Calculated properties

With r2SCAN, we obtain for Cu2La3Rh2Si4 in Immm, #71 a mean Bader atomic volume of lanthanum of 21.5 Å3, a mean Bader atomic volume of rhodium of 19.2 Å3, a mean Bader atomic volume of copper of 18.1 Å3 and a mean Bader atomic volume of silicon of 18.6 Å3.